Computed values

[optB88-vdW//rev-vdW-DF2] SiH4* on CsCl-structured RuSi(110), Ru/Si-terminated, precovered with 14.4 Si nm⁻², lateral cell area: 0.97 nm² (remark: the same calculation in rev-vdW-DF2 missed its lab check on clean surfaces; an adsorbed state may be short-lived; it may split as it lands; it binds differently on the clean surface): change in E_ads with respect to the pristine surface (positive = less strongly bound) = 1.09 eV
[HSE] zinc-blende GaSb (F-43m), vacancy of Ga, in its lowest form at each charge (remark: not checked against measurements): lowest of the three principal elastic dipole components, charge -2, Fermi level pinned to the VBM (positive = lattice dilation) = -11.8 eV, intermediate principal value of the force dipole tensor (elastic dipole, positive for dilation of the crystal) in the -2 charge state, E_F at the valence band top = -5.2 eV, highest principal component of the elastic dipole tensor, P_max (charge state -2, Fermi level at the valence band maximum, positive for expansion of the host) = -5.2 eV
[HSE06-D3(BJ)//r2SCAN+rVV10] ScF3 (100) facet at its site of sixfold coordination, reaction Sc* + 3 F* + Ga(NMe2)3(g) → Sc vacancy + ScF2(NMe2)(g) + GaF(NMe2)2(g) at a top Sc atom (originally bonded to 6 F), A = 1.62 nm² per surface cell (remark: r2SCAN+rVV10 missed its lab check on which materials etch; includes a rearrangement of the surface; the vacancy's form may be peculiar to r2SCAN+rVV10): overall reaction energy per removed atom = 5.56 eV
[PBEsol on r2SCAN geometries] TiSi (Pnma), dissolved Cr, rich limits set by the pure elements or spontaneous vacancies, ignoring other compounds (remark: not checked against measurements): equilibrium activation energy for diffusion by the interstitial mechanism, relative to its most stable site (Ti-rich limit) = 3.80 eV, equilibrium activation energy for diffusion by the interstitial mechanism, relative to its most stable site (Si-rich limit) = 4.56 eV